First-principles data

According to r²SCAN, Mg2Ir2Ga3 (C2/m, No. 12) (+2.4% biaxial strain in (001), no Poisson relaxation) has a density of states within about 0.2 eV of the Fermi level of 0.373 states/eV per atom and a mean in-plane stress, positive in tension of 4.517 GPa. At the r2SCAN+rVV10 level, Hf2TaWS8 (P3m1, No. 156) shows a density of states within about 0.4 eV of the Fermi level of 0.296 states/eV per atom, a shear modulus (Hill average) of 31.43 GPa, a Young's modulus (Hill average) of 76.01 GPa, an elastic constant C11 of 163.1 GPa, an elastic constant C12 of 32.79 GPa and an elastic constant C13 of 10.26 GPa. At the r2SCAN+SOC level, Ag9Zn (Pmmm, No. 47) (remark: doubtful: the k-mesh, or the interpolation on it, may be too coarse) shows a density of states within about 0.2 eV of the Fermi level of 0.269 states/eV per atom. At the PET-OMat-S (machine-learned potential) level, Rh3Cu2Ag2 (I4mm, No. 107) shows an energy relative to the Cmcm order of -16.77 meV/atom. According to rVV10, RuN3O3Cl (P63mc) has a volume of 17 Å³/atom. At the r²SCAN level, Cu2ZnSnSTe3 (Cm, No. 8) shows a density of 5.746 g/cm³, a mean distance to the nearest neighbour of 2.438 Å, a lattice constant a of 8.369 Å, a lattice constant b of 8.444 Å, a lattice constant c of 7.255 Å and a β of the conventional cell of 125.1 °. According to r²SCAN, DyCuPb (P4/nmm, No. 129) has a volume of 26 Å³/atom. According to GLLB-SC, 2H-AlN has a mean electron mass of 0.32 m_e. At the r2SCAN+D3(BJ) level, ZrTaSnS6 (Cm, No. 8) (-1% biaxial strain parallel to (001)) shows a volume of 22 Å³/atom. According to TPSS, LiGeP (R3m) has a mean electron mass of 0.29 m_e. According to r²SCAN, TiMoCo6 (P-6m2, No. 187) (external pressure of 8 GPa) has a density of states within about 0.2 eV of the Fermi level of 0.766 states/eV per atom. At the SCAN+rVV10 level, EuAgGa3 (I4mm, No. 107) (remark: not the ground state) shows a net moment of 1.4 μB/atom. At the GW (G0W0 from HSE06) level, Ta2S5 (C2/c, No. 15) shows a calculated band gap of 1.2 eV. At the LDA level, Cu2CdSnSeTe3 (Cm, No. 8) shows a density of states within about 0.2 eV of the Fermi level of 0.078 states/eV per atom. According to BEEF-vdW, TiMo3 (Fm-3m) has a calculated band gap of 0.0 eV. According to HSE06, Ag2CdGeTe3S (Cm) (Cm order with 67% unlike pairs) has an energy relative to the P1 order with 67% unlike pairs of 8.333 meV/atom. According to BEEF-vdW, Sb4TeSe3Cl4 (P3m1, No. 156) (-1.6% biaxial strain parallel to (0001)) has a mean electron mass of 0.27 m_e. At the PET-OMAD-S (machine-learned potential) level, SnPd3Te2Se6 (P1, No. 1) shows an energy of formation of -0.3 eV/atom. According to SCAN, Sr2PtCoSi2 (P-4m2, No. 115) (+1.6% biaxial strain in (001), no Poisson relaxation) has a density of states within about 0.2 eV of the Fermi level of 0.543 states/eV per atom. At the HSE06 level, Sr2HfSnS6 (P4mm) (remark: doubtful: it includes the strain energy of another functional's geometry) shows an energy of formation of -1.4 eV/atom. At the HSE06 level, Zr4Ti4Ag3Hg (I4mm, No. 107) shows a density of states within about 0.4 eV of the Fermi level of 0.480 states/eV per atom. According to r²SCAN, V9Se8 (P1, No. 1) has a volume of 17 Å³/atom. According to vdW-DF3-opt2, tetradymite-type Sb2SeTe2 (R-3m, No. 166) (+5.4% shear, axes [1-100] and [0001]) has an energy relative to the unstrained cell of 5.881 meV/atom and a shear stress of 0.951 GPa. According to HSE06, Sr2CoZnO2S2 (P3m1) has a calculated band gap of 3.1 eV.